Computed values

SrRuIr2Ga4 in R-3m; r2SCAN meta-GGA; unscreened plasma frequency: 3.67 eV; root-mean-square Fermi velocity: 4.94 ×10⁵ m/s; resistivity–mean free path product (ρλ): 21.7 ×10⁻¹⁶ Ω m²; smallest principal plasma frequency: 1.31 eV; largest principal plasma frequency: 4.40 eV; ρλ product along the best axis: 16.1 ×10⁻¹⁶ Ω m²
Na2TiO2F in C2/m; r2SCAN+U; E(VB) − E(VB−1) in the spin channel of the valence-band maximum: 0.01 eV
A15 Ti3Au; r2SCAN meta-GGA; average QTAIM atomic volume of Ti: 12.7 Å^3; average QTAIM atomic volume of Au: 27.6 Å^3
PuHgInSb in Pmmm, orthorhombic; r2SCAN+rVV10; product of resistivity and electron mean free path along the least favourable axis: 44.4 ×10⁻¹⁶ Ω m²
RhPdPt2 in P4/mmm, tetragonal; r2SCAN with spin–orbit coupling; magnetic anisotropy constant K: 6.17 MJ/m³; magnetic anisotropy energy (MAE): 2.3 meV per magnetic atom; magnetocrystalline anisotropy field μ₀H_A: 35 T; dimensionless magnetic hardness (κ): 6.22; theoretical (BH)_max: 40 kJ/m³; spin-only saturation magnetization μ₀M_s: 0.45 T
CaCrF6 in Fm-3m, cubic; r2SCAN+U; V_zz at the Ca nucleus: 0.045 ×10²¹ V/m²; η_Q(Ca): 0.00; absolute value of eQV_zz/h at the calcium nucleus: 0.044 MHz; highest Ca NQR frequency: 0.009 MHz; V_zz at the Cr nucleus: 10.8 ×10²¹ V/m²; η_Q(Cr): 0.00
RhPt2Cu in Cmmm, orthorhombic; r2SCAN meta-GGA; reflectance at 450 nm: 68 %; reflectance at 550 nm: 74 %; reflectance at 633 nm: 77 %; reflectance at 650 nm: 77 %
K3Ca2NbO6 in C2/m; r2SCAN meta-GGA; formation enthalpy: -2.65 eV atom⁻¹
Zr6CO in P-31c, trigonal; r2SCAN meta-GGA; V_zz at the Zr nucleus: -10.1 ×10²¹ V/m²; η_Q(Zr): 0.28; absolute value of eQV_zz/h at the zirconium nucleus: 43.0 MHz; highest Zr NQR frequency: 12.7 MHz; V_zz at the C nucleus: -0.25 ×10²¹ V/m²; η_Q(C): 0.00
Ra2CePdO6 in Fm-3m, cubic; r2SCAN meta-GGA; mean atoms-in-molecules (AIM) charge on Ra: 1.62 e; mean atoms-in-molecules (AIM) charge on Ce: 2.26 e; mean atoms-in-molecules (AIM) charge on Pd: 1.48 e; mean atoms-in-molecules (AIM) charge on O: -1.16 e
La2NiGeO6 in P21/c, monoclinic; r2SCAN+U; pressure derivative of the band gap: 6.7 meV/GPa; theoretical dE_g/d ln V: -1.12 eV; theoretical derivative of the smallest direct gap with respect to ln V: -1.10 eV; logarithmic volume derivative of the magnetic moment: 0.03; bulk modulus (K): 167 GPa
Ba2Au4InSi3 in P-4m2; r2SCAN meta-GGA; reflectance at 450 nm: 46 %; reflectance at 550 nm: 53 %; reflectance at 633 nm: 53 %; reflectance at 650 nm: 54 %
NiScAlO4 in Imma, orthorhombic; r2SCAN+U; electron effective mass along [010]: 1.0 m₀; effective electron mass in the a direction: 1.4 m₀; electron effective mass m_e* along the c direction: 30 m₀
Ca2PdZn3 in R-3m, rhombohedral; r2SCAN meta-GGA; average volume per atom: 19.1 A^3/atom
ZrSeI in Pmmn, orthorhombic; r2SCAN+rVV10; hyperbolic window width: 1.45 eV; mean imaginary part of the interband dielectric function from 800 to 2500 nm: 0.72
K2FeP2O7 in P-421m, tetragonal; r2SCAN+U; V_zz at the P nucleus: 6.34 ×10²¹ V/m²; η_Q(P): 0.44